{"formula": "cadmium indate (CdIn2O4)", "sg": "I41/amd, tetragonal", "case": "As substitutional on Cd (As(Cd)), 1 in every 4 substituted", "xc": "r²SCAN", "substitutional energy [eV]": 2.69}